Formula	Space group	System	Theory	Result
Cs2HBr	Pmma	-	r²SCAN+rVV10	net magnetic moment 0.0 μB per atom
cupric perrhenate (CuRe$_{2}$O$_{8}$)	#12	-	r2SCAN	volume 16 Å³ per atom
Na$_{2}$YTe$_{2}$Cl	#164	-	r2SCAN	volume 29 Å³ per atom
KNaAg$_{3}$F$_{5}$	#107	-	r²SCAN+U	volume 15 Å³ per atom
rosiaite-type lead metaantimonate	-	-	an optimally tuned hybrid (PBE-based)	tuned share of exact exchange at short range 24.6 %; spread of the Wannier function that it's tuned on 0.93 Å²
vanadium trifluoride (VF$_{3}$)	#167	-	HSE06+D3	largest atomic moment 1.54 μB; magnetisation 0.00 T; lead of parallel spins over the best other order -1 meV per magnetic atom
silver(III) fluoride (AgF$_{3}$)	#167	-	HSE06	net magnetic moment 0.0 μB per atom
ordered ZrI$_{1.25}$Br$_{0.75}$	#6	no spin	HSEsol	calculated least direct gap 0.78 eV; density 5.60 g/cm³
FeGe10	P-3m1	-	r2SCAN	volume 22 Å³ per atom
Ti$_{7}$O$_{9}$	#174	-	PBE	bulk modulus 237 GPa
TiVAs$_{2}$	#164	-	PBEsol	density 6.47 g/cm³; states at Fermi level 0.80 per eV per atom
Sr2GaTaO6	I4/m	-	r2SCAN	net magnetic moment 0.0 μB per atom